crystal, symmetry, system, method, remark, result
NiAuMg2, No. 123, -, PET-OMat-S (machine-learned potential), without LO-TO splitting, maximum zone-center phonon frequency (no LO-TO splitting) 302 cm-1
PtS2Cl2, No. 12, +2.4% axial strain in the [010] direction, LAK, -, calculated min. direct gap 0.909 eV
Zr2PdSb3, P-4m2, -, r2SCAN, without LO-TO splitting, maximum zone-center phonon frequency (no LO-TO splitting) 192 cm-1
Sn5SSe3Te, I4mm, -, HSE06, -, calculated min. direct gap 0.319 eV
SrBaSbI, No. 160, -, r2SCAN+SOC, -, average volume per atom 43.3 Å³ per atom
NaK3Cs2H4F2, No. 5, +1.5% biaxial strain parallel to (001), PBEsol, -, "energy relative to the unstrained structure 0.903 meV/atom; average in-plane normal stress (+ tensile, − compressive) 0.415 GPa"
AlInBP3, No. 156, keeping the InAlBAs3 lattice, MACE-MPA-0 (machine-learned potential), -, lowest optical-branch frequency at the BZ center (negative for an imaginary mode) 74.46 cm-1
ZnCd2MgTe4, No. 25, -, HSE06, -, calculated min. direct gap 2.049 eV